Calculated properties

1. regular O atom near the interface of amorphous Al2O3 on ZnO(11-20), 1.3 Å into the amorphous Al2O3 from interface 2, total charge +1, reaction: O-H → H on another O, sought towards the channel's middle: DFT (r2SCAN) (remark: one path at one site in one model; the reactants have a lower arrangement; only H's modes are counted; not checked against measurements) ΔZPE of the forward barrier for H -0.125 eV, zero-point energy correction to the forward activation energy, with deuterium -0.089 eV, change in reverse barrier height due to zero-point energy, H case -0.142 eV, ΔZPE of the reverse barrier with deuterium -0.100 eV, reaction-energy shift from zero-point motion for ¹H 0.017 eV, ZPE correction to the reaction energy (D) 0.012 eV
2. SiF3N(CH3)2_ads → SiF2N(CH3)2_ads + F_ads on silicon-terminated TaSi2(10-12): harmonic transition-state theory on optB88-vdW//rev-vdW-DF2 (remark: the same calculation in rev-vdW-DF2 missed its lab check on barriers; DFT didn't follow the whole path) log10 of the forward rate constant in s⁻¹ at 200 °C 5.0, log10 of the forward rate constant in s⁻¹ at 300 °C 6.1, log10 of the forward rate constant in s⁻¹ at 400 °C 6.8, log10 of the reverse rate constant in s⁻¹ at 300 °C, per site at unit coverages 0.7, log10 of the reactive uptake coefficient per gas-surface collision at T = 300 °C -6.0
3. PH* → H* + P* on the Si-terminated IrSi(011) surface (b < a < c setting): r2SCAN+rVV10//rev-vdW-DF2 (remark: the same calculation in rev-vdW-DF2 missed its lab check) barrier height from the adsorbed reactant to the transition state 0.40 eV
4. the reaction CH3C(CH)OH* → CH3C(C)OH* + H* on Rh(211): optB88-vdW//rev-vdW-DF2 (remark: the same calculation in rev-vdW-DF2 missed its lab check) barrier height from the adsorbed reactant to the transition state 0.59 eV
5. alpha-quartz SiO2 (P3221), interstitial N, net spin 1 μB at charge 0 and 0 μB at charge -1: DD-r2SCAN ΔQ in the one-dimensional configuration coordinate diagram (0/-1) 6.96 amu^½ Å, peak atomic displacement for the 0/-1 charge-state pair 0.48 Å
6. VSi2 (P6_222), Si monovacancy (v(Si)): DFT (PBEsol) (remark: the same calculation in r2SCAN missed its lab check on diffusion in compounds) migration barrier in the basal plane 0.58 eV, Q⊥c (formation plus migration), stoichiometric crystal at 300 °C 2.80 eV, Em along c 0.74 eV, activation enthalpy for diffusion parallel to c, ΔHf + ΔHm, at stoichiometry and 300 °C 2.96 eV
7. Co (P63/mmc), randomly placed interstitial H atoms, 3.1 per 100 lattice sites, begun with parallel moments: DFT (PBEsol) approximate Co share of the projected DOS at the Fermi level 100 %, approximate H share of the projected DOS at the Fermi level 0.0 %
8. Mo(110) with one threefold-site O atom per two top-layer Mo atoms (2×1 periodicity), surface Mo atom (bonded to O and 10 Mo, and to O of the adsorbate; 1.1 Å below the adsorbate-free surface's top heavy atom) beside reacted CF3COOH (split into C2F3O2 (on Mo) and H (on Mo)), coverage 0.89 per nm²: r2SCAN ΔSCF on r2SCAN+rVV10 geometries (remark: its lab check passed, but had no case like this; other products may be lower) Mo 3d5/2 core-level binding energy relative to EF (calibrated against one experimental peak) 228.24 eV, ΔBE(Mo 3d5/2) vs. the substrate peak 0.34 eV, Mo 3d5/2 initial-state shift vs. the substrate line 0.45 eV, final-state (screening) contribution to the Mo 3d5/2 binding energy shift from the substrate line -0.11 eV